With r²SCAN+rVV10 with HSE06 band edges, we obtain for Nb on Ge's site in Ge4Se3S (space group P-1) (an ordered alloy, on the 2i site with 1 S + 2 Se neighbours at a mean 2.53 Å, in the growth that favours it most, with chemical potentials relative to the elements of -2.6 eV for Nb and 0 eV for Ge) (remark: the defect may not keep this charge in a larger cell; not checked against measurements) a defect formation energy at the valence band maximum (q = +3) of 2.06 eV and a defect formation energy at the valence band maximum (q = -3) of 6.60 eV. With PBEsol on HSE06 geometries, we obtain for a substitutional Mg impurity (MgGe) in Ge (at the measured lattice, charge -1, spin 1/2, about Cs symmetry, nucleus: Mg with 4 Ge at 2.51 to 2.57 Å, part of the defect, 2.57 Å from the atom with the most spin) (remark: not fully relaxed; probably depends on the cell's size; sensitive to the k-mesh) a ²⁵Mg NQCC of 2.98 MHz and an integrated spin magnetization in the atom's Voronoi volume of 0.047 electrons. Calculations on a dangling bond of N3≡Ga• type near the SiO₂ interface with both polar faces of Al₀.₂₅Ga₀.₇₅N (0.6 Å into the Al0.25Ga0.75N from interface 1, the metal face, (0001), of Al0.25Ga0.75N against SiO2, total charge 0, reaction: among the atoms of Ga• + H2O, a step that breaks Ga-O and O-H and forms Al-O, Ga-H, Ga-O and Ga-O) with HISS (remark: one path at one site in one model; a more direct path may be much lower; an end point may not be fully relaxed; may include a change elsewhere in the stack; more than one step, with one saddle converged; the reactants have a lower arrangement; no saddle lies above both ends; not checked against measurements) yield a forward activation energy of 1.97 eV. Calculations on the band of the rock of CH3 bonded to N (mixed with the antisymmetric N-C stretch of CH3 bonded to N; the 4th highest in wavenumber of 4 such; one mode per cell) at the reacting site after the step SiMe3(NMe2) → SiMe3* + NMe2* on bare copper (110) substrate (cell area 1.1 nm²) with rev-vdW-DF2 (remark: not checked against measurements; the product may have lower forms) yield a surface-normal component of the infrared intensity per cell of 0.0 km/mol.